Calculated properties

At the r2SCAN meta-GGA level, substitutional W in diamond (carbon) (charge +1, 1 unpaired electron) (remark: rough, as its electronic state depends on the k-points; the force constants are rough) shows an on-site force constant of W (softest direction) of 44.8 eV/Å², an on-site force constant of W (intermediate direction) of 48.6 eV/Å² and an on-site force constant of W (stiffest direction) of 56.4 eV/Å².